DFT results

| Formula | System | Functional | Remark | Result |
|---|---|---|---|---|
| bare W(110) slab | reaction [C2H3O2]* + HfCpCl3 → Cl* + [C2H3O2]Hf(C5H5)Cl2* (HfCpCl3 = trichloro(cyclopentadienyl)hafnium) at a full inhibitor layer of acetic acid (bound by AcOH → C2H3O2* + ½ H2; 7.4 per nm²), less one molecule per cell,, 1.48 nm² supercell, gas pressure 10 Pa | transition-state theory on r²SCAN+rVV10 | not checked against measurements; a product has no bond to the surface, and might desorb; an unconfirmed saddle; the product can fall back, so it assumes a further step that takes 1 s; with estimated vibrations | log10(r_net / s⁻¹) per site at 150 °C, competing reactions neglected -23.7; log10(r_net / s⁻¹) per site at 250 °C, competing reactions neglected -19.5; log10(r_net / s⁻¹) per site at 350 °C, competing reactions neglected -17.6 |
| bare Pt(111) slab | reaction Hf(NMe2)4 → Hf(NMe2)3* + NMe2* (Hf(NMe2)4 = tetrakis(dimethylamido)hafnium) at a full inhibitor layer of 3-hexyne (bound by hexyne → C6H9* + ½ H2; 3.0 per nm²), 1.67 nm² supercell, gas pressure 10 Pa | transition-state theory on optB88-vdW//r²SCAN+rVV10 | not checked against measurements; from a constrained structure, not a true saddle; the final products' energy is unknown; with estimated vibrations | log10(r_net / s⁻¹) per site at 150 °C, competing reactions neglected -49.4; log10(r_net / s⁻¹) per site at 250 °C, competing reactions neglected -41.4; log10(r_net / s⁻¹) per site at 350 °C, competing reactions neglected -35.9 |
| SiOCH, modeled as methylated amorphous SiO2 with 2.8 Si-CH3 and 1.4 OH per nm² | reaction [C6H14Si]H* + RuO4 → [C6H14Si]ORuO2(OH)* at a full inhibitor layer of butyl(dimethylamino)dimethylsilane (bound by SiMe2(nBu)(NMe2) + H* → SiC6H15* + C2H7N; 0.7 per nm²), 1.45 nm² supercell, gas pressure 10 Pa | transition-state theory on optB88-vdW//r²SCAN+rVV10 | not checked against measurements; one patch of a glass that a learned potential made; the slab may have a lower form; with estimated vibrations | log10(r_net / s⁻¹) per site at 150 °C, competing reactions neglected -4.6; log10(r_net / s⁻¹) per site at 250 °C, competing reactions neglected -3.7; log10(r_net / s⁻¹) per site at 350 °C, competing reactions neglected -4.7 |
| amorphous Si3N4 surface with 4.3 F atoms and 4.3 NH groups per nm² | reaction N-H* + Ru(tmm)(CO)3 → N-Ru(CO)3(tmm·H)* (Ru(tmm)(CO)3 = tricarbonyl(trimethylenemethane)ruthenium), 1.16 nm² supercell, gas pressure 10 Pa | transition-state theory on optB88-vdW//r²SCAN+rVV10 | r2SCAN+rVV10 missed its lab check on sticking probabilities; its edge-sharing tetrahedra may be unusually reactive; one patch of a glass that a learned potential made; the product can fall back, so it assumes a further step that takes 1 s; the saddle may be that of another motion; the slab has a lower form | log10(r_net / s⁻¹) per site at 150 °C, competing reactions neglected -8.5; log10(r_net / s⁻¹) per site at 250 °C, competing reactions neglected -9.2; log10(r_net / s⁻¹) per site at 350 °C, competing reactions neglected -9.9; log10(r_net / s⁻¹) per site at 450 °C, competing reactions neglected -10.4 |
| bare Ru(0001) slab | reaction Ru(dmbd)(CO)3 → C9H9O3Ru* + H* (by C-H scission; Ru(dmbd)(CO)3 = tricarbonyl(2,3-dimethylbutadiene)ruthenium) at a full inhibitor layer of bis(dimethylamino)dimethylsilane (bound by SiMe2(NMe2)2 → SiC6H17N2* + ½ H2; 1.9 per nm²), 1.57 nm² supercell, gas pressure 10 Pa | transition-state theory on r²SCAN+rVV10 | not checked against measurements; an unconfirmed saddle; assumes that the H is carried off; the inhibitors move aside, over an unknown barrier; with estimated vibrations | log10(r_net / s⁻¹) per site at 150 °C, competing reactions neglected -11.5; log10(r_net / s⁻¹) per site at 250 °C, competing reactions neglected -9.9; log10(r_net / s⁻¹) per site at 350 °C, competing reactions neglected -8.7 |
| bare Cu(111) slab | reaction [C6H6N]* + HfCpCl3 → Cl* + [C6H6N]Hf(C5H5)Cl2 (HfCpCl3 = trichloro(cyclopentadienyl)hafnium) at a full inhibitor layer of aniline (bound by aniline → C6H6N* + ½ H2; 5.4 per nm²), 1.48 nm² supercell, gas pressure 10 Pa | transition-state theory on optB88-vdW//r²SCAN+rVV10 | not checked against measurements; a surface atom is drawn up, over an unknown barrier; an inhibitor lifts off the surface, over an unknown barrier; from a constrained structure, not a true saddle; includes a rearrangement of the surface; the separated products may be too high; the top may be a constrained point on the way into the layer; the true top may be higher; with estimated vibrations | log10(r_net / s⁻¹) per site at 150 °C, competing reactions neglected -12.6; log10(r_net / s⁻¹) per site at 250 °C, competing reactions neglected -9.6; log10(r_net / s⁻¹) per site at 350 °C, competing reactions neglected -8.0 |
| OH-terminated amorphous HfO2 (6.7 OH nm⁻²) | reaction O-H* + Ru(PhEt)(Et-chd) → O-Ru(PhEt)(Et-chd·H)* (Ru(PhEt)(Et-chd) = (1-ethyl-1,4-cyclohexadiene)(ethylbenzene)ruthenium), 1.19 nm² supercell, gas pressure 10 Pa | transition-state theory on rev-vdW-DF2//r²SCAN+rVV10 | this method missed its lab check on sticking probabilities; a lower path may exist; a structure isn't fully relaxed; crowded by its periodic images; one patch of a glass that a learned potential made; the product can fall back, so it assumes a further step that takes 1 s | log10(r_net / s⁻¹) per site at 150 °C, competing reactions neglected -10.0; log10(r_net / s⁻¹) per site at 250 °C, competing reactions neglected -11.2; log10(r_net / s⁻¹) per site at 350 °C, competing reactions neglected -12.1; log10(r_net / s⁻¹) per site at 450 °C, competing reactions neglected -12.7 |
| amorphous Al2O3 with 7.2 OH per nm² | reaction O-H* + Hf(NMe2)4 → O-Hf(NMe2)3* + HNMe2 (Hf(NMe2)4 = tetrakis(dimethylamido)hafnium) at a full inhibitor layer of butylphosphonic acid (bound by BuPO3H2 + OH* → PC4H10O3* + H2O; 5.4 per nm²), less one molecule per cell,, 1.11 nm² cell, gas at 10 Pa | transition-state theory on HSE06-D3(BJ)//r²SCAN+rVV10 | not checked against measurements; from a constrained structure, not a true saddle; one patch of a glass that a learned potential made; the final products' energy is unknown; the reference layer relaxed to a lower form; the slab has a lower form; with estimated vibrations | log10(r_net / s⁻¹) per site at 150 °C, competing reactions neglected -67.3; log10(r_net / s⁻¹) per site at 250 °C, competing reactions neglected -55.5; log10(r_net / s⁻¹) per site at 350 °C, competing reactions neglected -47.4 |